r2SCAN gives SnGe2Si5 (Pmm2) (-1.2% biaxial strain in the (100) plane) (remark: without LO-TO splitting) a highest-frequency Γ mode without LO–TO splitting of 482 1/cm.
SevenNet-0+D3(BJ) (machine-learned potential) predicts that BeCuGaTe3 (Cm) has a wavenumber of the lowest-lying optical phonon at the Brillouin zone centre (negative if imaginary) of 47.19 1/cm.
HSE12 predicts that BiRbFr2H6 (#225) has an electron effective mass of 0.47 m_0.
r2SCAN predicts that Sn2ZnBeAs4 (#121) has an electron effective mass of 0.13 m_0.